According to PBEsol, hexagonal cobalt(II) telluride (P6<sub>3</sub>/mmc) has an electronic DOS in a window of about ±0.2 eV centered on the Fermi energy of 0.795 states/eV per atom. According to PBEsol, RuCoNi (I4mm) (remark: doubtful) has a magnetic moment of 0.4 Bohr magnetons per atom. According to PET-MAD-S 1.6 (machine-learned potential), monoclinic ordered Ge<sub>0.5</sub>Si<sub>2.5</sub>N<sub>4</sub> (Pm) has a V/N of 11 Å3/atom. At the r2SCAN+rVV10 level, tetragonal Ba<sub>2</sub>PbZrO<sub>6</sub> (P4/mmm) shows a calculated electronic band gap of 1.8 eV.